DFT results

Task: estimate the HSE06 result for NaAlSiO4 [C2].
Answer: density 2.498 g/cm³, mean distance to the nearest neighbour 1.747 Å, lattice constant a 7.061 Å, lattice constant b 22.66 Å, lattice constant c 5.001 Å and β of the conventional cell 134.9 °
When NaAlSiO4 (high nepheline, orthorhombic) is measured, the density is 2.47 g/cm³ (293 K).

Task: estimate the HSE06 result for MgGa2GeO6 [R-3].
Answer: density 5.321 g/cm³, mean distance to the nearest neighbour 1.921 Å, lattice constant a 4.985 Å, lattice constant c 14.46 Å and mean distance from the Ga site to its 3 nearest neighbours 1.899 Å

Task: estimate the PBEsol result for RuMo5Cu2 [P-6m2].
Answer: density 10.21 g/cm³, mean distance to the nearest neighbour 2.662 Å, lattice constant a 2.689 Å, lattice constant c 18.37 Å and mean distance from the Mo site to its 12 nearest neighbours 2.771 Å

Task: estimate the r2SCAN result for Cu2ZnZrSe4 [I-42m].
Answer: density 5.385 g/cm³, mean distance to the nearest neighbour 2.447 Å, lattice constant a 5.742 Å, lattice constant c 11.21 Å and mean distance from the Zr site to its 4 nearest neighbours 2.560 Å

Q: What does r2SCAN give for In4Al3NAs6 [R3m]?
A: The density is 4.948 g/cm³, the mean distance to the nearest neighbour is 2.436 Å, the lattice constant a is 4.076 Å, the lattice constant c is 70.22 Å and the mean distance from the In site to its first shell of neighbours is 2.518 Å.

Q: What does PBEsol give for tin [Cmcm]?
A: The density is 7.303 g/cm³, the mean distance to the nearest neighbour is 3.106 Å, the lattice constant a is 4.397 Å, the lattice constant b is 4.448 Å, the lattice constant c is 5.519 Å and the mean distance from the Sn site to its 6 nearest neighbours is 3.120 Å.
In experiments on Sn (white, tetragonal, I41/amd), the density is 7.31 g/cm³ (298 K).

Q: What does PBEsol give for CoNi3PbGe [P3m1]?
A: The density is 10.83 g/cm³, the mean distance to the nearest neighbour is 2.394 Å, the lattice constant a is 4.005 Å, the lattice constant c is 5.683 Å and the mean distance from the Pb site to its 11 nearest neighbours is 2.764 Å.

Task: estimate the r2SCAN result for Cs2WF5 [P4/mmm].
Answer: density 5.066 g/cm³, mean distance to the nearest neighbour 2.315 Å and lattice constant c 4.190 Å

Task: estimate the r²SCAN+D3(BJ) result for C18Cl12 [C2/c].
Answer: density 1.919 g/cm³, mean distance to the nearest neighbour 1.522 Å, lattice constant a 26.86 Å, lattice constant b 7.931 Å, lattice constant c 10.44 Å and β of the conventional cell 93.12 °

Task: estimate the PBEsol result for TiAl2Pt [P4/mmm].
Answer: density 8.301 g/cm³, mean distance to the nearest neighbour 2.736 Å, lattice constant a 3.974 Å, lattice constant c 3.762 Å and mean distance from the Al site to its 12 nearest neighbours 2.761 Å

Q: What does r2SCAN give for Sn3SeTe2 [P-3m1]?
A: The density is 6.254 g/cm³, the mean distance to the nearest neighbour is 3.105 Å, the lattice constant a is 4.425 Å, the lattice constant c is 10.81 Å and the mean distance from the Sn site to its 6 nearest neighbours is 3.127 Å.

Q: What does r2SCAN give for Zr8V3CrIr4 [Pm-3m]?
A: The density is 9.877 g/cm³, the mean distance to the nearest neighbour is 2.831 Å, the lattice constant a is 6.591 Å and the mean distance from the Zr site to its 8 nearest neighbours is 2.854 Å.

Q: What does PBEsol give for VFeNi4 [Cmmm] (remark: doubtful)?
A: The density is 8.863 g/cm³, the mean distance to the nearest neighbour is 2.461 Å, the lattice constant a is 3.469 Å, the lattice constant b is 10.57 Å, the lattice constant c is 3.491 Å and the mean distance from the Ni site to its 12 nearest neighbours is 2.472 Å.

Q: What does r2SCAN give for Cd4S2SeTe [R3m]?
A: The density is 6.523 g/cm³, the mean distance to the nearest neighbour is 2.810 Å, the lattice constant a is 4.004 Å, the lattice constant c is 39.62 Å and the mean distance from the Cd site to its 6 nearest neighbours is 2.843 Å.

Q: What does r2SCAN give for Ag8Bi2Sb [C2/m]?
A: The density is 9.737 g/cm³, the mean distance to the nearest neighbour is 2.843 Å, the lattice constant a is 7.085 Å, the lattice constant b is 13.40 Å, the lattice constant c is 5.648 Å and the β of the conventional cell is 116.8 °.

Task: estimate the HSE06 result for AgGaS2 [R3m].
Answer: density 5.243 g/cm³, mean distance to the nearest neighbour 2.442 Å, lattice constant a 3.579 Å, lattice constant c 20.70 Å and mean distance from the Ga site to its 6 nearest neighbours 2.463 Å
In experiments on AgGaS2 (I-42d), the density is 4.58 g/cm³.

Task: estimate the r2SCAN result for Cd7S3Te4 [R3m].
Answer: density 5.362 g/cm³, mean distance to the nearest neighbour 2.664 Å, lattice constant a 4.431 Å, lattice constant c 76.13 Å and mean distance from the Cd site to its 4 nearest neighbours 2.721 Å

Q: What does r2SCAN give for Cd2SnGeBi4 [Ama2]?
A: The density is 7.059 g/cm³, the mean distance to the nearest neighbour is 2.821 Å, the lattice constant a is 9.452 Å, the lattice constant b is 9.411 Å, the lattice constant c is 13.24 Å and the mean distance from the Bi site to its 4 nearest neighbours is 2.883 Å.

Q: What does r2SCAN give for ordered InP0.5As0.5 [P-3m1]?
A: The density is 6.279 g/cm³, the mean distance to the nearest neighbour is 2.787 Å, the lattice constant a is 3.925 Å, the lattice constant c is 26.60 Å and the mean distance from the In site to its first shell of neighbours is 2.889 Å.

Task: estimate the r2SCAN result for Ag2AuAl [P4/mmm].
Answer: density 10.88 g/cm³, mean distance to the nearest neighbour 2.806 Å, lattice constant a 2.906 Å, lattice constant c 7.947 Å and mean distance from the Ag site to its 13 nearest neighbours 2.941 Å

Task: estimate the HSE06 result for MgY2O4 [Cmce].
Answer: density 5.187 g/cm³, mean distance to the nearest neighbour 2.058 Å, lattice constant a 5.344 Å, lattice constant b 11.53 Å, lattice constant c 5.532 Å and mean distance from the Y site to its 4 nearest neighbours 2.259 Å

Q: What does r2SCAN give for Cd2HgZnSe4 [Pm]?
A: The density is 6.101 g/cm³, the mean distance to the nearest neighbour is 2.563 Å, the lattice constant a is 6.986 Å, the lattice constant b is 4.252 Å, the lattice constant c is 7.393 Å and the β of the conventional cell is 90.00 °.

Task: estimate the r2SCAN result for V2CrN [P6_3/mmc].
Answer: density 6.446 g/cm³, mean distance to the nearest neighbour 2.142 Å, lattice constant a 2.790 Å, lattice constant c 12.83 Å and mean distance from the V site to its 3 nearest neighbours 1.990 Å

Task: estimate the HSE06+D3 result for Ne [P63/mmc] (remark: doubtful: two programs disagree under rVV10).
Answer: density 1.878 g/cm³, mean distance to the nearest neighbour 2.928 Å, lattice constant a 2.928 Å, lattice constant c 4.807 Å and mean distance from the Ne site to its 12 nearest neighbours 2.933 Å
Experiment gives Ne (fcc, Fm-3m) a density of 1.507 g/cm³ (0 K).

Q: What does r2SCAN give for TlPbBr3 [Pnma]?
A: The density is 6.390 g/cm³, the mean distance to the nearest neighbour is 3.098 Å, the lattice constant a is 8.460 Å, the lattice constant b is 4.610 Å and the lattice constant c is 17.36 Å.

Task: estimate the PBEsol result for Cd3Mg3S2Te4 [P3m1].
Answer: density 4.515 g/cm³, mean distance to the nearest neighbour 2.637 Å, lattice constant a 4.407 Å, lattice constant c 21.53 Å and mean distance from the Mg site to its first shell of neighbours 2.668 Å

Q: What does PBEsol give for indium [Immm]?
A: The density is 7.430 g/cm³, the mean distance to the nearest neighbour is 3.138 Å, the lattice constant a is 3.138 Å, the lattice constant b is 3.248 Å, the lattice constant c is 5.036 Å and the mean distance from the In site to its 6 nearest neighbours is 3.256 Å.
In the lab, In (A6, I4/mmm) shows a density of 7.31 g/cm³ (298 K).

Task: estimate the r2SCAN result for SrGeS2 [P4/mmm].
Answer: density 3.862 g/cm³, mean distance to the nearest neighbour 2.885 Å, lattice constant a 4.089 Å, lattice constant c 5.770 Å and mean distance from the Sr site to its 6 nearest neighbours 2.889 Å

Q: What does r2SCAN give for Sr3Ta2O3S4 [P63]?
A: The density is 5.337 g/cm³, the mean distance to the nearest neighbour is 2.277 Å, the lattice constant a is 10.08 Å, the lattice constant c is 5.661 Å and the mean distance from the Sr site to its 2 nearest neighbours is 2.500 Å.

Q: What does r2SCAN give for BaNiGe3 [I4mm]?
A: The density is 6.793 g/cm³, the mean distance to the nearest neighbour is 2.623 Å, the lattice constant a is 4.471 Å, the lattice constant c is 10.12 Å and the mean distance from the Ge site to its first shell of neighbours is 2.451 Å.

Q: What does HSE06 give for GaAl5B2N8 [P3m1]?
A: The density is 3.733 g/cm³, the mean distance to the nearest neighbour is 1.762 Å, the lattice constant a is 2.992 Å, the lattice constant c is 19.41 Å and the mean distance from the Ga site to its 4 nearest neighbours is 1.892 Å.

Task: estimate the PBEsol result for Hf3WCo2Ge3 [Amm2].
Answer: density 12.65 g/cm³, mean distance to the nearest neighbour 2.517 Å, lattice constant a 3.648 Å, lattice constant b 11.20 Å, lattice constant c 6.777 Å and mean distance from the Hf site to its 11 nearest neighbours 2.855 Å